First-principles data

- Mg2TaN3 (Cmc21, no. 36): HSE06 hybrid DFT (remark: doubtful: it includes the strain energy of another functional's geometry) relative total energy (C2/c phase taken as zero) 53.54 meV atom⁻¹
- Se (R-3, no. 148): DFT-LDA (remark: doubtful: it includes the strain energy of another functional's geometry) relative total energy (C2/c phase taken as zero) -89.08 meV atom⁻¹